First-principles data

r²SCAN with HSE06's shift run on Zn0.43Ga0.4Sn0.17O1.37 glass (remark: a learned potential made the glass) finished: optical constant n at 633 nm = 1.964
r²SCAN run on glassy Fe0.55Co0.23Ni0.11Zr0.11 (remark: a learned potential made the glass) finished: density = 7.923 g/cm^3, mean coordination number (MCN) = 12.6, average bond length = 2.640 angstrom, per-atom formation energy = 0.00617 eV/atom
r²SCAN run on SiBOxNy glass (Si:B = 88:12, O:N = 58:42) (remark: a learned potential made the glass) finished: static dielectric constant ε0 = 5.18
r²SCAN+rVV10 run on amorphous Si52Al34B14 oxynitride with 45% N (remark: a learned potential made the glass) finished: density = 2.758 g/cm^3, E = 144 GPa, average number of nearest neighbors per cation = 3.91, average bond length = 1.716 angstrom, per-atom formation energy = -2.04 eV/atom
r²SCAN+D3 run on Si0.15Se0.85 glass (remark: a learned potential made the glass) finished: ΔE_form = -0.129 eV/atom
r²SCAN+rVV10 run on amorphous Sn53Hf23In17Ga7 oxide (remark: a learned potential made the glass) finished: density = 7.198 g/cm^3, E = 129 GPa, average number of nearest neighbors per cation = 5.91, average bond length = 2.082 angstrom, per-atom formation energy = -2.22 eV/atom
r²SCAN run on In0.39Si0.26Sn0.26Ga0.09O1.76 glass (remark: a learned potential made the glass) finished: static dielectric constant ε0 = 11.7
r²SCAN with HSE06's shift run on In0.57Zn0.43O1.28 glass (remark: a learned potential made the glass) finished: optical constant n at 633 nm = 2.162
r²SCAN with HSE06's shift run on In0.68Sn0.32O1.66 glass (remark: a learned potential made the glass) finished: optical constant n at 633 nm = 2.131
HSE run on Ga0.09Ge0.1As0.21Te0.6 glass (remark: a learned potential made the glass) finished: calculated electronic band gap ignoring tail states = 1.36 eV
r²SCAN run on glassy Co0.75Ga0.12Zr0.07B0.06 (remark: a learned potential made the glass) finished: density = 8.395 g/cm^3, mean coordination number (MCN) = 12.2, average bond length = 2.541 angstrom, per-atom formation energy = -0.00911 eV/atom
r²SCAN with HSE06's shift run on SiAlOxNy glass (Si:Al = 77:23, O:N = 80:20) (remark: a learned potential made the glass) finished: calculated optical band gap (Tauc) = 6.10 eV, optical constant n at 633 nm = 1.615
r²SCAN+rVV10 run on amorphous Ta85Ba8Hf7 oxide (remark: a learned potential made the glass) finished: density = 7.545 g/cm^3, E = 89.2 GPa, average number of nearest neighbors per cation = 5.99, average bond length = 2.076 angstrom, per-atom formation energy = -3.11 eV/atom
r²SCAN with HSE06's shift run on ZrSiOxNy glass (Zr:Si = 80:20, O:N = 87:13) (remark: a learned potential made the glass) finished: calculated optical band gap (Tauc) = 4.16 eV, optical constant n at 633 nm = 2.168
r²SCAN with HSE06's shift run on amorphous Ge21S79 (remark: a learned potential made the glass) finished: optical constant n at 1550 nm = 2.057
r²SCAN+D3 run on amorphous Si18Se82 (remark: a learned potential made the glass) finished: calculated electronic band gap ignoring tail states = 1.90 eV
r²SCAN run on Ge0.48Si0.05Sb0.09Se0.38 glass (remark: a learned potential made the glass) finished: static dielectric constant ε0 = 21.1
r²SCAN+rVV10 run on Si0.64Mg0.29Al0.07O1.675 glass (remark: a learned potential made the glass) finished: density = 2.582 g/cm^3, E = 87.7 GPa, average number of nearest neighbors per cation = 4.22, average bond length = 1.768 angstrom, per-atom formation energy = -2.97 eV/atom
r²SCAN run on glassy Ni0.67Co0.08P0.25 (remark: a learned potential made the glass) finished: density = 7.919 g/cm^3, mean coordination number (MCN) = 11.6, average bond length = 2.456 angstrom, per-atom formation energy = -0.325 eV/atom
r²SCAN with HSE06's shift run on In0.61Sn0.39O1.7 glass (remark: a learned potential made the glass) finished: optical constant n at 633 nm = 2.120
r²SCAN with HSE06's shift run on AlHfSiOxNy glass (Al:Hf:Si = 37:36:27, O:N = 90:10) (remark: a learned potential made the glass) finished: calculated optical band gap (Tauc) = 5.00 eV, optical constant n at 633 nm = 1.864
r²SCAN run on glassy Fe0.67Zr0.15Cu0.06Si0.12 (remark: a learned potential made the glass) finished: density = 7.133 g/cm^3, average bond length = 2.676 angstrom, per-atom formation energy = -0.0426 eV/atom
r²SCAN+rVV10 run on Ge0.25Sb0.2Te0.24Se0.31 glass (remark: a learned potential made the glass) finished: density = 5.281 g/cm^3, E = 23.4 GPa, mean coordination number (MCN) = 2.76, average bond length = 2.652 angstrom, per-atom formation energy = -0.0760 eV/atom
r²SCAN run on Ge0.3Te0.34S0.36 glass (remark: a learned potential made the glass) finished: static dielectric constant ε0 = 13.7